MgO, O_i, q = -2, point group Td
functional: PBEsol at r2SCAN's lattice
mean separation of the defect's oxygen atom from 4 neighbouring magnesium atoms: 1.836 Å